{"formula": "B2N3Rh2Y3", "sg": "I4/mmm", "xc": "r2SCAN", "⟨V_Bader⟩(Y) [Å³]": 13.5, "⟨V_Bader⟩(Rh) [Å³]": 15.7, "⟨V_Bader⟩(B) [Å³]": 5.5, "⟨V_Bader⟩(N) [Å³]": 16.1}
{"formula": "skutterudite NdRu4Sb12", "xc": "r2SCAN", "B_0 [GPa]": 104}